Simulation summary

Task: estimate the r2SCAN+rVV10 result for a Cmcm CrB(111)/P6_3/mmc Sm(0001) stack.
Answer: work of separation 3.55 J/m², shortest distance across 2.46 Å and contact potential 1.76 eV

Q: What does r2SCAN+rVV10 give for a P6/mmm SrAg5(0001)/P-62m Pd2Ge(11-21) stack?
A: The work of separation is 2.19 J/m², the shortest distance across is 2.53 Å and the contact potential is -1.28 eV.

Q: What does r2SCAN+rVV10 give for a C2/c Ta2O5(110)/Pnma MoO3(100) stack?
A: The work of separation is 0.38 J/m², the shortest distance across is 2.24 Å and the interface dipole is 0.30 eV.

Task: estimate the r2SCAN+rVV10 result for a P4/nmm CuMnAs(100)/I-42d CuPN2(110) stack (remark: this method failed a lab check: work of separation).
Answer: work of separation 1.90 J/m²

Q: What does r2SCAN+rVV10 give for R3m GeTe(11-20) on P-3m1 BaMg2As2(10-11)?
A: The work of separation is 0.58 J/m², the shortest distance across is 2.66 Å and the interface dipole is 1.25 eV.

Task: estimate the r2SCAN+rVV10 result for a Pm-3m NdB6(111)/I4/mcm TlInSe2(110) stack (remark: this method failed a lab check: work of separation).
Answer: work of separation 0.35 J/m²

Task: estimate the r2SCAN+rVV10 result for an I-42d CdSnAs2(110)/F-43m InP(110) stack.
Answer: work of separation 1.48 J/m², shortest distance across 2.51 Å and interface dipole -0.05 eV

Task: estimate the r2SCAN+rVV10 result for Si-terminated La2SiO5(010) covered by Re(0001) (remark: this method failed a lab check: a work of adhesion's change between two substrates).
Answer: work of separation 1.11 J/m², work of adhesion (at most twice the metal's surface energy) 1.11 J/m² and contact angle 131 degrees

Q: What does r2SCAN+rVV10 give for a Cmcm TiSi2(010)/C2/m CuAl(11-2) stack?
A: The work of separation is 2.81 J/m², the shortest distance across is 2.27 Å and the contact potential is -0.19 eV.

Task: estimate the r2SCAN+rVV10 result for a P4/mmm TiAl(101)/R-3m Bi2Te3(0001) stack (remark: this method failed a lab check: work of separation).
Answer: work of separation 1.25 J/m²

Q: What does r2SCAN+rVV10 give for a P6_3/mmc BN(0001)/P-3m1 TiS2(0001) stack?
A: The work of separation is 0.34 J/m², the shortest distance across is 3.29 Å and the interface dipole is -0.31 eV.

Task: estimate the r2SCAN+rVV10 result for a F-43m AlP(110)/F-43m ZnTe(110) stack.
Answer: work of separation 0.42 J/m², shortest distance across 2.33 Å and interface dipole 0.11 eV